When the oxygen vacancy (V_O) close to the interface of ZnO(11-20) with amorphous Al<sub>2</sub>O<sub>3</sub> (4.2 Å from interface 2 in a-Al<sub>2</sub>O<sub>3</sub>, coordinated by 3 Al) is calculated with HSE06 (remark: one site in one model; this method missed its lab check), the isotropic 27Al hyperfine splitting constant of the atom bearing the most spin density, in the +1 charge state is 496.9 MHz.